According to transition-state theory on HSE06-D3(BJ)//r²SCAN+rVV10, diethylzinc adsorbed on a full inhibitor layer of butanethiol (bound by BuSH + OH* → C4H9S* + H2O; 3.3 per nm²) on a-HfO2 slab with 6.7 surface OH per nm² (surface cell area 1.19 nm²) (remark: not checked against measurements; one patch of a glass that a learned potential made; with estimated vibrations) has a Arrhenius activation energy of molecular desorption (250 °C) of 0.67 eV, a log10 of the rate constant of molecular desorption in s⁻¹ (150 °C) of 10.4, a log10 of the rate constant of molecular desorption in s⁻¹ (250 °C) of 11.9 and a log10 of the rate constant of molecular desorption in s⁻¹ (350 °C) of 12.9.